Calculated properties

We ran r2SCAN on orthorhombic Sr9La6Al6Re4O35 in Immm and found that its E_form is -3.08 eV atom⁻¹.
When orthorhombic Mg3NiFe2O4(BO3)2 in Pbam is calculated with r2SCAN+U, the E_form is -2.42 eV atom⁻¹.